First-principles data

Cu3AgPb2Te6 (No. 1), +3% uniaxial strain along [001] by SevenNet-0 (machine-learned potential) => volume per atom 32.2 Å3/atom
Pd6AuCu (No. 123) by r2SCAN meta-GGA => bulk modulus B0 178 GPa
MgLaNi2Ga2 (No. 164), +2.4% biaxial strain in the (0001) plane by vdW-DF3-opt2 => volume per atom 18.3 Å3/atom
Ca4Bi2O (No. 139) by SCAN => calculated Eg^dir 1.296 eV
KNa4I5 (Immm) by PET-OMat-S (machine-learned potential) => volume per atom 37.2 Å3/atom
Np2Pt2In (No. 127) by MACE-MPA-0 (machine-learned potential) (remark: not the ground state) => volume per atom 22.5 Å3/atom
V2NiRh (No. 63), +2% uniaxial strain along [100] by r2SCAN meta-GGA => cell length a 5.952 angstrom, unit-cell parameter b 6.408 angstrom, lattice parameter c 5.323 angstrom, density ρ 8.619 g/cm^3, average nearest-neighbor distance 2.484 angstrom, shortest V–neighbor distance in the first coordination shell 2.389 angstrom
Sr2ZrPbO6 (No. 87), on the lattice of Sr2ZrRuO6 by TM => calculated Eg^dir 3.463 eV
MgNi2Al (No. 194) by EAM (force field) => G_VRH 13.36 GPa, isotropic Young's modulus in the Voigt–Reuss–Hill (VRH) scheme 38.40 GPa, Poisson's ratio νH in the Hill approximation 0.438, polycrystalline longitudinal elastic wave velocity vl 5.293 km s⁻¹, aggregate shear-wave velocity VS 1.764 km s⁻¹, Debye temperature from elastic constants 235.6 K
In3AlNSb3 (No. 156) by LAK => D(E) averaged from about 0.2 eV below to about 0.2 eV above EF 0.129 states/eV per atom
Pd2AuCuSn4 (P-3m1), on the lattice of Co2AuCuSn4 by LDA (VWN) => D(E) averaged from about 0.2 eV below to about 0.2 eV above EF 0.351 states/eV per atom
Li6UO6 (hexalithium uranate) (No. 166), +3% uniaxial strain along [1-100], other dimensions held by DFT (PBEsol) => softest optical mode frequency at q = 0 (negative if unstable) 55.16 cm-1, mean high-frequency relative permittivity 3.194, isotropically averaged refractive index n(λ → ∞) 1.787
CrCoPt2 (No. 123), +4.5% biaxial strain in the (001) plane, other dimensions held by MGGAC => D(E) averaged from about 0.2 eV below to about 0.2 eV above EF 1.161 states/eV per atom, spin polarization ratio near the Fermi energy -23.85 %, highest spin moment of any atom 3.266 Bohr magnetons
FeS (ferrous sulfide) (No. 187), at 12 GPa by MS1 (remark: not the ground state) => total magnetic moment per atom 1.37 μB/atom
ordered Mg0.25Cd0.25Hg0.5Te (No. 121) by DFT (PBEsol) => cell length a 6.502 angstrom, lattice parameter c 12.94 angstrom, density ρ 6.364 g/cm^3, average nearest-neighbor distance 2.800 angstrom
ordered InP0.125As0.5Sb0.375 (No. 160) by r2SCAN meta-GGA => volume per atom 30.6 Å3/atom